According to DFT (PBEsol), the Si vacancy on the Si termination of C49-phase TiSi₂(010) (without reconstruction, thermodynamically most stable termination) (remark: the same calculation in r2SCAN missed its lab check on pure metals' adatoms; this ideal face wouldn't be stable in equilibrium) has a migration barrier (along [100]) of 0.48 eV, an activation energy of diffusion, formation plus migration (along [100], stoichiometric crystal at 300 °C) of 1.11 eV, a migration barrier (across [100]) of 0.60 eV, an activation energy of diffusion, formation plus migration (across [100], stoichiometric crystal at 300 °C) of 1.23 eV and a migration barrier counted from the lowest metastable state on its path (across [100]) of 0.60 eV.
At the DFT (PBEsol) level, diffusion of the Ru self-interstitial along the Σ9 (221)[1-10] symmetric tilt grain boundary in CsCl-type RuAl (remark: not checked against measurements) shows a migration barrier (along [1-10]) of 0.39 eV.